## GaAl2As3 (P3m1, No. 156), neutral missing As atom (v(As)) (next to 4 Al), supercell size: 24 atoms, reference: pure elements
DFT-PBEsol results
formation enthalpy: 3.68 eV

## ordered HgSe0.5Te0.5(11-20) slab (P3m1, No. 156), slab thickness = 6.9 Å
WC results
electron affinity (EA): 4.21 eV